First-principles data

According to MACE-MPA-0 (machine-learned potential), Hf4CO3 in P4/mmm, #123 has a shear modulus (Hill average) of 88.66 GPa, a Young's modulus (Hill average) of 235.7 GPa, an elastic constant C11 of 414.9 GPa, an elastic constant C12 of 200.3 GPa, an elastic constant C13 of 168.1 GPa and an elastic constant C33 of 250.9 GPa.
According to PBEsol, Ga3AlP2N2 in Pmm2, #25 has a shear modulus (Hill average) of 64.71 GPa, a Young's modulus (Hill average) of 164.5 GPa, a highest zone-centre vibration of the computed cell of 581.9 cm⁻¹, an energy of mixing from Ga3AlN4 and Ga3AlP4 in the Pmm2 structure of 243.4 meV/atom, a Poisson's ratio (Hill average) of 0.271 and a Vickers hardness (empirical estimate) of 9.771 GPa.